DFT results

| compound | space group | method | result |
|---|---|---|---|
| chalcopyrite CdSiAs2 | I-42d | DFT-r2SCAN | elastic constant C44 47.87 GPa; highest zone-centre vibration of the computed cell 386.1 cm⁻¹; Poisson's ratio (Hill average) 0.283; longitudinal speed of sound in a polycrystal 4.790 km/s; transverse speed of sound in a polycrystal 2.633 km/s; elastic Debye temperature 303.1 K |
| Cd₂Mg₂Te₅Zn | #160 | PET-OMAD-S (machine-learned potential) | elastic constant C44 10.79 GPa; Poisson's ratio (Hill average) 0.350; longitudinal speed of sound in a polycrystal 3.368 km/s; transverse speed of sound in a polycrystal 1.619 km/s; elastic Debye temperature 169.7 K |
| GeTaY | #129 | PET-OMat-S (machine-learned potential) | elastic constant C44 55.08 GPa; Poisson's ratio (Hill average) 0.355 |
| F₆In₂MgZn | #225 | DFT-PBEsol | elastic constant C44 32.97 GPa; Poisson's ratio (Hill average) 0.326; longitudinal speed of sound in a polycrystal 4.785 km/s; transverse speed of sound in a polycrystal 2.431 km/s; elastic Debye temperature 339.3 K |
| AgMg₂Y | #216 | DFT-HSE06 | elastic constant C44 37.47 GPa; Poisson's ratio (Hill average) 0.290; longitudinal speed of sound in a polycrystal 4.335 km/s; transverse speed of sound in a polycrystal 2.357 km/s; elastic Debye temperature 277.2 K |
| BaGaZn | #129 | DFT-PBEsol | elastic constant C44 13.45 GPa; Drude plasma energy (mean over directions) 3.504 eV; Drude plasma energy (in the basal plane) 4.144 eV; Drude plasma energy (along c) 1.576 eV; resistivity times mean free path, ρλ (mean over directions) 18.57 10⁻¹⁶ Ω m²; resistivity times mean free path, ρλ (in the basal plane) 13.57 10⁻¹⁶ Ω m² |
| B₂Rh₃Sc | #191 | PET-MAD-S 1.6 (machine-learned potential) | elastic constant C44 112.8 GPa; Poisson's ratio (Hill average) 0.305; longitudinal speed of sound in a polycrystal 6.494 km/s; transverse speed of sound in a polycrystal 3.437 km/s; elastic Debye temperature 492.4 K |
| AlAs₂Ga₃Sb₂ | #160 | MACE-MPA-0 (machine-learned potential) | elastic constant C44 23.56 GPa; Poisson's ratio (Hill average) 0.286; Vickers hardness (empirical estimate) 3.949 GPa; longitudinal speed of sound in a polycrystal 4.229 km/s; transverse speed of sound in a polycrystal 2.315 km/s; elastic Debye temperature 256.9 K |
| As₂KRbZn₂ | #164 | PET-OMAD-S (machine-learned potential) | elastic constant C44 15.09 GPa; Poisson's ratio (Hill average) 0.227; longitudinal speed of sound in a polycrystal 3.997 km/s; transverse speed of sound in a polycrystal 2.375 km/s; elastic Debye temperature 261.7 K |
| AlCl₆Cs₂Li | #164 | PET-OMat-S (machine-learned potential) | elastic constant C44 2.39 GPa; Poisson's ratio (Hill average) 0.293; longitudinal speed of sound in a polycrystal 2.542 km/s; transverse speed of sound in a polycrystal 1.376 km/s; elastic Debye temperature 148.8 K |
| CdPdRhZn | #216 | DFT (LDA) | elastic constant C44 83.62 GPa; Poisson's ratio (Hill average) 0.353; longitudinal speed of sound in a polycrystal 4.860 km/s; transverse speed of sound in a polycrystal 2.316 km/s; elastic Debye temperature 318.9 K |
| ScBS3 | R-3c | PET-MAD-S 1.6 (machine-learned potential) | elastic constant C44 35.79 GPa; Poisson's ratio (Hill average) 0.296; longitudinal speed of sound in a polycrystal 6.939 km/s; transverse speed of sound in a polycrystal 3.735 km/s; elastic Debye temperature 462.9 K |
| Nb₂SbTi | #131 | MACE-MPA-0 (machine-learned potential) | elastic constant C44 78.10 GPa; Poisson's ratio (Hill average) 0.288; longitudinal speed of sound in a polycrystal 5.990 km/s; transverse speed of sound in a polycrystal 3.269 km/s; elastic Debye temperature 410.6 K |
| CuPtY₂ | #225 | DFT-PBEsol | elastic constant C44 40.98 GPa; Poisson's ratio (Hill average) 0.331; longitudinal speed of sound in a polycrystal 4.133 km/s; transverse speed of sound in a polycrystal 2.077 km/s; elastic Debye temperature 254.2 K |
| CoRhW₂ | #139 | MACE-MPA-0 (machine-learned potential) | elastic constant C44 162.2 GPa; Poisson's ratio (Hill average) 0.306 |
| As₂Ga₄PSb | #111 | DFT-PBEsol | elastic constant C44 51.67 GPa; Poisson's ratio (Hill average) 0.246; Vickers hardness (empirical estimate) 6.175 GPa; longitudinal speed of sound in a polycrystal 4.851 km/s; transverse speed of sound in a polycrystal 2.814 km/s; elastic Debye temperature 325.2 K |
| CdCuSr₂ | #160 | MACE-MPA-0 (machine-learned potential) | elastic constant C44 8.50 GPa; Poisson's ratio (Hill average) 0.313; longitudinal speed of sound in a polycrystal 2.716 km/s; transverse speed of sound in a polycrystal 1.417 km/s; elastic Debye temperature 142.3 K |
| Au₂ScSn | #139 | DFT-PBEsol | elastic constant C44 43.28 GPa; Drude plasma energy (mean over directions) 6.142 eV; Drude plasma energy (in the basal plane) 6.141 eV; Drude plasma energy (along c) 6.144 eV; resistivity times mean free path, ρλ (mean over directions) 11.73 10⁻¹⁶ Ω m²; resistivity times mean free path, ρλ (in the basal plane) 11.69 10⁻¹⁶ Ω m² |
| AgCa₂Sn | #225 | DFT-r2SCAN | elastic constant C44 35.20 GPa; Poisson's ratio (Hill average) 0.308 |
| Al₃Ga₄InSb₈ | #160 | PET-OMat-S (machine-learned potential) | elastic constant C44 23.89 GPa; Poisson's ratio (Hill average) 0.248; Vickers hardness (empirical estimate) 4.025 GPa; longitudinal speed of sound in a polycrystal 4.043 km/s; transverse speed of sound in a polycrystal 2.340 km/s; elastic Debye temperature 246.4 K |
| CuGaIr₂ | #225 | DFT-PBEsol | elastic constant C44 142.2 GPa; Poisson's ratio (Hill average) 0.333; longitudinal speed of sound in a polycrystal 4.883 km/s; transverse speed of sound in a polycrystal 2.442 km/s; elastic Debye temperature 345.1 K |
| Au₂CuMo | #99 | SevenNet-l3i5 (machine-learned potential) | elastic constant C44 19.57 GPa; Poisson's ratio (Hill average) 0.417; longitudinal speed of sound in a polycrystal 3.627 km/s; transverse speed of sound in a polycrystal 1.369 km/s; elastic Debye temperature 183.5 K |
| CoNiPt₄ | #123 | MACE-MPA-0 (machine-learned potential) | elastic constant C44 104.1 GPa; Poisson's ratio (Hill average) 0.341; longitudinal speed of sound in a polycrystal 4.544 km/s; transverse speed of sound in a polycrystal 2.230 km/s; elastic Debye temperature 307.4 K |
| AlMnNiW | #216 | DFT-HSE06 | elastic constant C44 140.3 GPa; Poisson's ratio (Hill average) 0.393 |
| Al₅InN₆ | #157 | PET-OMAD-S (machine-learned potential) | elastic constant C44 93.08 GPa; Poisson's ratio (Hill average) 0.265; Vickers hardness (empirical estimate) 15.63 GPa; longitudinal speed of sound in a polycrystal 8.858 km/s; transverse speed of sound in a polycrystal 5.008 km/s; elastic Debye temperature 741.4 K |
| ZnZr3 | P-6m2 | DFT-HSE06 | elastic constant C44 -14.53 GPa |
| AgAl₃Co₂ | #123 | PET-OMat-S (machine-learned potential) | elastic constant C44 71.81 GPa; Poisson's ratio (Hill average) 0.288; longitudinal speed of sound in a polycrystal 5.794 km/s; transverse speed of sound in a polycrystal 3.163 km/s; elastic Debye temperature 443.6 K |
| MoPd₃Ti₄ | #123 | PET-MAD-S 1.6 (machine-learned potential) | elastic constant C44 51.51 GPa; Poisson's ratio (Hill average) 0.395; longitudinal speed of sound in a polycrystal 4.937 km/s; transverse speed of sound in a polycrystal 2.061 km/s; elastic Debye temperature 276.9 K |
| SnGeS4 | P-42c | PET-OMat-S (machine-learned potential) | elastic constant C44 17.30 GPa; Poisson's ratio (Hill average) 0.292; longitudinal speed of sound in a polycrystal 3.321 km/s; transverse speed of sound in a polycrystal 1.799 km/s; elastic Debye temperature 200.2 K |
| As₄GeHg₂Sn | #82 | PET-MAD-S 1.6 (machine-learned potential) | elastic constant C44 35.21 GPa; highest zone-centre vibration of the computed cell 245.8 cm⁻¹; Poisson's ratio (Hill average) 0.311; longitudinal speed of sound in a polycrystal 3.688 km/s; transverse speed of sound in a polycrystal 1.933 km/s; elastic Debye temperature 214.8 K |
| MgSb₄Si₂Zn | #82 | PET-OMAD-S (machine-learned potential) | elastic constant C44 31.95 GPa; highest zone-centre vibration of the computed cell 333.7 cm⁻¹; Poisson's ratio (Hill average) 0.296; longitudinal speed of sound in a polycrystal 4.187 km/s; transverse speed of sound in a polycrystal 2.254 km/s; elastic Debye temperature 245.4 K |
| AsP₂Ta₃ | #187 | PET-OMat-S (machine-learned potential) | elastic constant C44 189.2 GPa; Poisson's ratio (Hill average) 0.236; longitudinal speed of sound in a polycrystal 5.528 km/s; transverse speed of sound in a polycrystal 3.249 km/s; elastic Debye temperature 421.6 K |